Computed values

According to r2SCAN, the (111) surface of Rb2OsF6 (space group Fm-3m) (14.9 Å film) (remark: doubtful: the run may have ended in a false, metastable or unconverged electronic or spin state) has a density of states within about 0.2 eV of the Fermi level of 0.418 states/eV per atom and a spin polarisation near the Fermi level of -100 %.